DD-r2SCAN gives copper substituting for hafnium (Cu(Hf)) in tetragonal HfSiO4 (space group I4_1/amd) (in its lowest form at each charge) (remark: not checked against measurements) a relaxation volume in charge state -3 with the Fermi level at the valence band maximum of 9.6 Å^3, a relaxation volume for q = -3, E_F at the CBM of -2.1 Å^3, a ∂E^f/∂ε_biax, (001) plane, tensile ε > 0, q = -3, E_F = VBM of -130 meV/% and a linear coefficient of E_f(ε) for uniaxial stress in the [100] direction, ε > 0 in tension, charge state -3, ε_F at the VBM of -62 meV/%.

transition-state theory on r2SCAN+rVV10 (no better than guessing on published processes) gives the initial uptake of (cyclopentadienyl)tris(dimethylamido)hafnium after the inhibitor pyrrole (100 Pa; a layer with a one-molecule gap in each cell wherever it stays) on bare copper(111) versus amorphous HfO2, OH coverage 6.7 nm⁻² (precursor at 10 Pa) (remark: this method missed its lab check on sticking probabilities; first steps on ideal surfaces, not a film's selectivity; one patch of a glass that a learned potential made; this approach missed its lab check on selectivity; uptake on Cu(111) is rough; uptake on HfO2 is rough) a log10(R_Cu(111)/R_HfO2) for uptake at 150 °C of -0.6.

r2SCAN+rVV10 gives the CH2 adsorption complex on clean W(110) (coverage 0.88 per nm², intact) a shortest interfacial C-W bond, adsorbate C to substrate W of 2.20 Å, a shortest interfacial H-W bond, adsorbate H to substrate W of 1.95 Å and a maximum adsorption-induced C–H bond length change of 0.100 Å.

r2SCAN+rVV10 predicts that a C atom (in C8H11O2Si; bonded to H and 2 C; one of 5 alike) of the adsorbed product of the step N-H* + SiPh(OMe)3 → N-SiPh(OMe)2* + MeOH on (0001) face of beta-Si3N4 bearing 6.0 NH2 and 6.0 NH species per square nanometre (coverage 0.67 per nm²) (remark: the product may have lower forms) has a length of the C–H bond of 1.08 Å, a min. C-C bond distance of 1.39 Å, a C-C bond length (max) of 1.40 Å and a z coordinate relative to the highest non-hydrogen atom of the slab without adsorbate of 2.9 Å.

r2SCAN+rVV10 predicts that a parallel bilayer of BN midway between Ab Bc and Ab Ca stacking (under a vertical pressure of 1 GPa, sites lettered from the bottom, anions in capitals) (remark: not checked against measurements) has an energy (enthalpy) relative to Ab Bc stacking of 5.80 meV per unit cell and a spacing of the atomic planes bounding the van der Waals gap of 3.246 Å.

PBEsol + Landauer transport gives the fcc Cu(111) / CsCl-type NiAl(110) junction (listed from the bottom up, matched at 16:8 surface cells, strained by up to 2.6%, each crystal's close-packed rows turned from the last one's by 10°) (remark: the same calculation in r2SCAN missed its lab check on sharp joins of pure metals; an idealized interface) a RA product of 0.397 fΩ m², a mean electron reflection probability for incidence from the lower Cu of 32.0 %, a mean electron reflection probability for incidence from the upper NiAl of 28.0 % and a specific Landauer conductance (per unit area) of 0.7559 ×10¹⁵ S/m².

harmonic transition-state theory on r2SCAN+rVV10//rev-vdW-DF2 gives the reaction H2O* → OH* + H* on Rh(211) (remark: the same calculation in rev-vdW-DF2 missed its lab check on barriers; the slab's lower magnetic state isn't used) a base-10 logarithm of the forward reaction rate constant in s⁻¹ at 200 °C of 7.1, a base-10 logarithm of the forward reaction rate constant in s⁻¹ at 300 °C of 8.0, a base-10 logarithm of the forward reaction rate constant in s⁻¹ at 400 °C of 8.5, a log10(k_rev/s⁻¹) at 300 °C, per site at unit coverages of 3.2 and a log10 of the reactive sticking probability at 300 °C of -0.4.

scalar-relativistic ωB97M-V predicts that a single gas-phase pair of neutral Rh and Xe atoms (lowest electronic state found, relative to the separate atoms) (remark: not checked against measurements) has an interatomic potential at 1.4 Å of 48.20 eV, an interatomic potential at 1.5 Å of 31.26 eV, an interatomic potential at 1.6 Å of 20.23 eV, an interatomic potential at 1.8 Å of 8.084 eV, an interatomic potential at 2 Å of 2.578 eV and an interatomic potential at 2.2 Å of 0.351 eV.